Calculated properties

We ran HSE06 on r2SCAN geometries on an O atom (bonded to 1 In, 1 Ga and 1 Zn; 3.27 Å from the defect) at an O vacancy holding two H (charge +2; as one H on metal and a hydroxyl; the missing O was bonded to 2 Ga and 1 Zn; nearest metals Ga at 1.8 Å, Zn at 1.9 Å, Ga at 2.4 Å, In at 2.8 Å and Zn at 3.6 Å) in a-InGaZnO₄ cooled at a rate of 270 × 10¹² K/s (remark: such values missed their lab check; a learned potential made the glass; includes a lasting rearrangement of the glass) and found that its ¹⁷O quadrupolar coupling constant C_Q is 4.78 MHz.